{"formula": "Cs₃HF₂", "sg": "P-3m1", "xc": "DFT-LDA", "lowest optical phonon at the zone centre (negative if imaginary) [cm⁻¹]": 41.26}
{"formula": "MoFe₂AlN", "sg": "P4/mmm", "xc": "GGA-PBEsol", "bulk modulus [GPa]": 218}
{"formula": "SrMgIn2Zn2", "sg": "P-3m1", "xc": "PET-OMAD-S (machine-learned potential)", "shear modulus (Hill average) [GPa]": 16.24, "Young's modulus (Hill average) [GPa]": 43.19, "elastic constant C11 [GPa]": 81.41, "elastic constant C12 [GPa]": 45.77, "elastic constant C13 [GPa]": 20.78, "elastic constant C33 [GPa]": 58.43}
{"formula": "B₃P₂Sb", "sg": "P-4m2", "xc": "HSE06 hybrid DFT", "density [g/cm³]": 4.429, "mean distance to the nearest neighbour [Å]": 2.044, "lattice constant a [Å]": 3.360, "lattice constant c [Å]": 14.36, "mean distance from the B site to its 4 nearest neighbours [Å]": 2.066}
{"formula": "YHBrI", "sg": "R3m", "xc": "rVV10", "hole mass (harmonic mean over directions) [m_e]": 0.967, "shear modulus (Hill average) [GPa]": 16.82, "Young's modulus (Hill average) [GPa]": 42.51, "elastic constant C11 [GPa]": 88.70, "elastic constant C12 [GPa]": 23.19}
{"formula": "ZrCu2Ni2Ga", "sg": "Imm2", "xc": "r2SCAN meta-GGA", "volume [Å³/atom]": 13.2}
{"formula": "PdCu₄Sb", "sg": "F-43m", "case": "at p = 4 GPa", "xc": "r2SCAN meta-GGA", "remark": "without LO-TO splitting", "highest zone-center phonon frequency [cm-1]": 345}
{"formula": "Sc₄AsSe₃", "sg": "Cmmm", "case": "under biaxial strain of +3% in the (001) plane, other dimensions fixed", "xc": "DFT-LDA", "density of states within about 0.2 eV of the Fermi level [states/eV per atom]": 0.538}